First-principles data

formula & theory & remark & harmonic free energy of adsorption at 10 Pa and 200 °C [eV] & harmonic free energy of adsorption at 10 Pa and 300 °C [eV] & harmonic free energy of adsorption at 10 Pa and 400 °C [eV] \\
\hline
adsorbed CH$_{2}$NH on Si-terminated Mo$_{3}$Si(110) & optB88-vdW//rev-vdW-DF2 & the same calculation in rev-vdW-DF2 missed its lab check on binding energies & -0.29 & -0.02 & 0.25 \\